Computed values

When an In atom (bonded to 5 O; 3.95 Å from the defect) at an O vacancy holding one H (charge +1; as H on metal; the missing O was bonded to 2 In and 2 Zn; nearest metals Zn at 2.0 Å, In at 2.3 Å, Zn at 2.4 Å, In at 2.5 Å and Zn at 2.9 Å) in a-In–Ga–Zn–O with cation ratio In:Ga:Zn = 5:1:6 is calculated with LAK on r²SCAN geometries (remark: such values missed their lab check, which had only other elements; a learned potential made the glass), the ¹¹⁵In C_Q is 265 MHz.
We ran r²SCAN+rVV10 on the etch step (*Si)3Si(NH2) + HF(g) → (*Si)2SiF(NH2) + *SiH (HF breaking the Si-Si back bond) on H/Si(111) at a coverage of one H on every top-layer Si atom (simulation box with 1.15 nm² in-plane area) and found that its bond length d_Si–F in the product for the bond formed in the reaction is 1.62 Å and its bond length d_Si–H in the product for the bond formed in the reaction is 1.49 Å.